First-principles data

When PdGa$_2$S$_4$ (I4/m) is calculated with DFT (r2SCAN), the volume is 21.2 Å³ per atom.
We ran DFT (r2SCAN) on CuNi(OH)2F2 (Fdd2) and found that its calculated band gap is 1.13 eV.
We ran r2SCAN+rVV10 on Sc$_4$P$_3$ (R$\bar{3}$m) and found that its density is 3.22 g/cm³, its energy above competing phases is 78 meV/atom, its cohesive energy is 5.37 eV/atom and its states at Fermi level is 0.31 per eV per atom.
When KTa(AsO$_4$)$_2$ (R$\bar{3}$) is calculated with DFT (r2SCAN), the bulk modulus is 17 GPa.
When Be$_5$NiN$_3$ (P$\bar{6}$m2) is calculated with DFT (r2SCAN), the density is 3.61 g/cm³, the energy above competing phases is 247 meV/atom, the cohesive energy is 5.04 eV/atom and the states at Fermi level is 0.09 per eV per atom.
When MnScTiO$_4$ (C2/c) is calculated with r2SCAN+U, the calculated least direct gap is 1.27 eV.
When Cs$_2$TiS$_3$ (Cmcm) (species: HgS ZnS, start: crystal) is calculated with r2SCAN+rVV10, the energy given off on taking up solid HgS is 0 eV per formula unit of HgS, the mass that the first step takes up as HgS is 0.0 %, the energy given off on taking up solid ZnS is 0.03 eV per formula unit of ZnS and the mass that the first step takes up as ZnS is 23.8 %.
When Ca$_2$CoGaO$_5$ (C2) is calculated with DFT (r2SCAN), the largest atomic moment is 2.80 μB, the magnetisation is 0.22 T and the lead of parallel spins over the best other order is 4 meV per magnetic atom.